Simulation summary

ZnAl10O16 (space group R3m), Cl on O's site, site 9b at 0.17 0.83 0.76, in the growth that favours it most by r²SCAN with HSE06 band edges (remark: further charges may be stable) => energy of formation for net charge +1 with the electron chemical potential at the VBM -0.91 eV
3C-SiC (space group F-43m), N on C's site by HSE (remark: further charges may be stable) => (0/+) level's depth below the conduction band minimum 0.04 eV; vs observed: SiC (β, F-43m): defect level below the conduction band 45 meV (for N, donor, electrical ionization energy, N concentration up to 1e17 cm-3)
Cd4SeS3 (space group R3m), F on Se's site, in the growth that favours it most by r²SCAN+rVV10 with HSE06 band edges => energy of formation for net charge +1 with the electron chemical potential at the VBM -0.37 eV, energy of formation for net charge -1 with the electron chemical potential at the VBM 2.79 eV
ZrSiS (zirconium silicon sulfide) (space group P4/nmm), (001)-oriented surface, S termination above Zr by r²SCAN => γ_surf 0.36 J/m^2
Ba5 S1 Se4 (space group Immm), (001)-oriented surface, half a plane of BaSe termination above BaSe, BaSe and BaS, from the bulk band edges by HSE => conduction band minimum below the vacuum level 2.12 eV
Mg3HgSe4 (space group P-43m), interstitial H by r²SCAN+rVV10 with HSE06 band edges => (-/+) level relative to the valence band maximum 1.87 eV, (-/+) level's depth below the conduction band minimum 0.46 eV
Mg1 Se4 Zn3 (space group P-43m), (110)-oriented surface, MgZnSe2 termination above Zn2Se2, from the bulk band edges by HSE => ionization potential 6.34 eV
B4 Ba7 S13 (space group C2/c), (001)-oriented surface, half a plane of S termination above S by r²SCAN+rVV10 => γ_surf 0.55 J/m^2
Co1 P3 Si3 (space group P2_1), (102)-oriented surface, Si termination above P, from the bulk band edges by r²SCAN => conduction band minimum below the vacuum level 4.40 eV
zinc-blende InP (space group F-43m), interstitial H by HSE => metastable (-/0) level relative to the valence band maximum 1.02 eV, metastable (-/0) level's depth below the conduction band minimum 0.33 eV
As1 Ru1 Ta1 (space group F-43m), missing As atom (V_{As}) by DD-RSH-CAM => (3-/2-) level relative to the valence band maximum 1.04 eV, (3-/2-) level's depth below the conduction band minimum 0.07 eV
Cs1 Ga1 Se3 (space group P2_1/c), Cl-for-Se substitution (Cl_{Se}), 4e site (0.5, 0.67, 0.69) by HSE => (-/+) level relative to the valence band maximum 1.22 eV, (-/+) level's depth below the conduction band minimum 1.51 eV